## amorphous In-Ga-Zn oxide (In:Ga:Zn = 4:1:1), Zn atom (neighbours O at 1.91, 1.97 and 1.99 Å; H at 1.73 Å; nearest metal In at 2.95 Å; 1.73 Å from the defect) at interstitial H (charge -1; as H on metal; nearest metals Zn at 1.7 Å, In at 1.9 Å, In at 3.1 Å, Zn at 3.2 Å and In at 3.2 Å)
HSE06 ΔSCF on r2SCAN geometries results
remark: not checked against measurements; a learned potential made the glass; usually not the lowest form at this charge; without the cell's charged background, about 0.2 eV higher per unit of positive charge
ΔE_B(Zn 2p) with respect to the pristine-film Zn average: -0.28 eV

## In-Ga-Zn oxide (amorphous, 1:3:6 metal atomic ratio), Zn atom (neighbours O at 1.99, 2.00 and 2.03 Å; H at 1.61 Å; nearest metal Zn at 2.89 Å; 1.61 Å from the defect) at an O vacancy holding one H (charge -1; as H on metal; the missing O was bonded to 2 Ga and 2 Zn; nearest metals Zn at 1.8 Å, Zn at 2.2 Å, Ga at 2.7 Å, Ga at 3.1 Å and Ga at 3.4 Å)
r2SCAN ΔSCF results
remark: not checked against measurements; a learned potential made the glass; it may ionize in a larger cell; metals trap two of the electrons, and in HSE06 such forms are almost never as stable as charge +1; without the cell's charged background, about 0.2 eV higher per unit of positive charge
ΔE_B(Zn 2p) with respect to the pristine-film Zn average: 0.32 eV

## amorphous In-Zn oxide (In:Zn = 1:3), Zn atom (with a share of the trapped electrons; neighbours O at 1.92, 1.95 and 2.33 Å; nearest metal In at 2.51 Å; 2.68 Å from the defect) at interstitial H (charge -1; as a hydroxyl; nearest metals Zn at 2.5 Å, Zn at 2.6 Å, Zn at 2.7 Å, Zn at 2.7 Å and In at 2.9 Å)
LAK ΔSCF on r2SCAN geometries results
remark: not checked against measurements; a learned potential made the glass; it may ionize in a larger cell; metals trap two of the electrons, and in HSE06 such forms are almost never as stable as charge +1; includes a lasting rearrangement of the glass; without the cell's charged background, about 0.2 eV higher per unit of positive charge
ΔE_B(Zn 2p) with respect to the pristine-film Zn average: 0.16 eV

## non-crystalline Ga-Zn oxide of metal composition Ga:Zn = 1:1, Zn atom (with a share of the trapped electrons; neighbours O at 1.90 and 2.09 Å; nearest metal Zn at 2.62 Å; 1.56 Å from the defect) at an O vacancy (charge 0; the missing O was bonded to 1 Ga and 3 Zn; nearest metals Zn at 1.6 Å, Zn at 1.6 Å, Zn at 1.9 Å, Ga at 2.2 Å and Ga at 3.2 Å)
r2SCAN ΔSCF results
remark: not checked against measurements; a learned potential made the glass
ΔE_B(Zn 2p) with respect to the pristine-film Zn average: 0.54 eV

## In-Ga-Zn oxide (amorphous, 3:1:1 metal atomic ratio), Zn atom (neighbours O at 1.96, 1.99, 2.04 and 2.43 Å; H at 1.60 Å; nearest metal Ga at 2.91 Å; 1.6 Å from the defect) at an O vacancy holding one H (charge -1; as H on metal; the missing O was bonded to 2 In and 2 Zn; nearest metals Zn at 1.7 Å, Zn at 1.9 Å, In at 2.4 Å, Zn at 2.5 Å and Ga at 3.2 Å)
r2SCAN ΔSCF results
remark: not checked against measurements; a learned potential made the glass; it may ionize in a larger cell; metals trap two of the electrons, and in HSE06 such forms are almost never as stable as charge +1; includes a lasting rearrangement of the glass; without the cell's charged background, about 0.2 eV higher per unit of positive charge
ΔE_B(Zn 2p) with respect to the pristine-film Zn average: -0.01 eV

## non-crystalline InGaZnO4 formed by cooling at 270 kelvin per picosecond, Zn atom (neighbours O at 1.91 and 1.94 Å; H at 1.55 Å; nearest metal Zn at 2.95 Å; 1.55 Å from the defect) at an O vacancy with one H 2.1 Å away (charge -1; as H on metal; the missing O was bonded to 1 Ga and 3 Zn; the metals nearest to the vacant site are Ga at 1.7 Å, Zn at 1.8 Å, Zn at 2.0 Å, Zn at 2.6 Å and Zn at 2.7 Å)
HSE06 ΔSCF on r2SCAN geometries results
remark: not checked against measurements; a learned potential made the glass; it may ionize in a larger cell; metals trap two of the electrons, and in HSE06 such forms are almost never as stable as charge +1; includes a lasting rearrangement of the glass; without the cell's charged background, about 0.2 eV higher per unit of positive charge
ΔE_B(Zn 2p) with respect to the pristine-film Zn average: 0.08 eV

## cubic In2O3, substitutional C impurity at the O site adjacent to a substitutional Zn impurity at the In site, charge +3, on the In site with 6 O at 2.13 to 2.23 Å, atom: Zn with 1 C at 1.91 Å and 3 O at 1.95 to 1.98 Å, part of the defect
PBEsol ΔSCF on r2SCAN geometries results
remark: such values missed their lab check, which had only other elements
Zn 2p BE shift referenced to the zinc-on-indium defect with charge -1: 1.82 eV

## non-crystalline Ga-Zn oxide of metal composition Ga:Zn = 1:2, Zn atom (with a share of the trapped electrons; neighbours O at 1.94, 2.04 and 2.19 Å; nearest metal Ga at 2.47 Å; 3.65 Å from the defect) at interstitial H (charge -1; as a hydroxyl; nearest metals Zn at 2.5 Å, Ga at 2.5 Å, Zn at 2.6 Å, Zn at 2.7 Å and Zn at 3.0 Å)
HSE06 ΔSCF on r2SCAN geometries results
remark: not checked against measurements; a learned potential made the glass; metals trap two of the electrons, and in HSE06 such forms are almost never as stable as charge +1; includes a lasting rearrangement of the glass; without the cell's charged background, about 0.2 eV higher per unit of positive charge
ΔE_B(Zn 2p) with respect to the pristine-film Zn average: -0.25 eV

## non-crystalline Ga-Zn oxide of metal composition Ga:Zn = 1:5, Zn atom (with a share of the trapped electrons; neighbours O at 1.87 Å; nearest metal Zn at 2.45 Å; 3.75 Å from the defect) at an O vacancy holding one H (charge -1; as H on metal; the missing O was bonded to 2 Ga and 1 Zn; nearest metals Ga at 1.6 Å, Zn at 2.0 Å, Ga at 2.9 Å, Zn at 3.0 Å and Zn at 3.3 Å)
HSE06 ΔSCF on r2SCAN geometries results
remark: not checked against measurements; a learned potential made the glass; metals trap two of the electrons, and in HSE06 such forms are almost never as stable as charge +1; without the cell's charged background, about 0.2 eV higher per unit of positive charge
ΔE_B(Zn 2p) with respect to the pristine-film Zn average: 0.23 eV

## amorphous In-Ga-Zn oxide (In:Ga:Zn = 1:2:1), Zn atom (neighbours O at 1.99, 1.99, 2.01 and 2.08 Å; nearest metal Ga at 2.80 Å; 2.92 Å from the defect) at interstitial H (charge +1; as a hydroxyl; nearest metals Ga at 2.5 Å, Ga at 2.5 Å, Zn at 2.9 Å, In at 3.0 Å and In at 4.0 Å)
HSE06 ΔSCF on r2SCAN geometries results
remark: not checked against measurements; a learned potential made the glass; includes a lasting rearrangement of the glass; without the cell's charged background, about 0.2 eV higher per unit of positive charge
ΔE_B(Zn 2p) with respect to the pristine-film Zn average: 0.28 eV

## non-crystalline In-Zn oxide of metal composition In:Zn = 1:2, Zn atom (neighbours O at 1.94, 1.96 and 2.01 Å; H at 1.66 Å; nearest metal Zn at 2.58 Å; 1.66 Å from the defect) at interstitial H (charge -1; as H on metal; nearest metals Zn at 1.7 Å, Zn at 1.7 Å, Zn at 2.6 Å, Zn at 2.7 Å and Zn at 2.9 Å)
LAK ΔSCF on r2SCAN geometries results
remark: not checked against measurements; a learned potential made the glass; usually not the lowest form at this charge; includes a lasting rearrangement of the glass; without the cell's charged background, about 0.2 eV higher per unit of positive charge
ΔE_B(Zn 2p) with respect to the pristine-film Zn average: 0.08 eV

## amorphous SiO2 on an amorphous InGaZnO4 substrate, Zn atom (bonded to 3 O at 1.86 to 2.25 Å, 1 Zn at 2.59 Å and 1 Ga at 2.79 Å; 1.7 Å from the defect's centre; 0.8 Å into the amorphous InGaZnO4 from the interface) at an O vacancy (charge 0; 2.2 Å into the amorphous InGaZnO4 from the interface) in a stack
HSE06 ΔSCF results
remark: atoms' shifts narrowly missed their lab check; one small model of the interface
Zn 2p core-level shift (CLS) referenced to the same atom in the defect-free cell: 0.39 eV

## zinc-blende ZnSe (F-43m), Ag on Zn's site, charge -1, atom: Zn with 4 Se at 2.40 to 2.47 Å, 4.0 Å from the defect
HSE06 ΔSCF on r2SCAN geometries results
remark: such values missed their lab check, which had only other elements
Zn 2p core-level shift relative to the perfect crystal: -0.42 eV

## In-Ga-Zn oxide (amorphous, 2:1:3 metal atomic ratio), Zn atom (neighbours O at 1.96, 2.04, 2.04 and 2.05 Å; nearest metal In at 3.07 Å; 2.5 Å from the defect) at interstitial H (charge +1; as a hydroxyl; nearest metals Zn at 2.5 Å, Zn at 2.5 Å, Zn at 2.6 Å, In at 2.7 Å and In at 3.2 Å)
r2SCAN ΔSCF results
remark: not checked against measurements; a learned potential made the glass; includes a lasting rearrangement of the glass; without the cell's charged background, about 0.2 eV higher per unit of positive charge
ΔE_B(Zn 2p) with respect to the pristine-film Zn average: 0.57 eV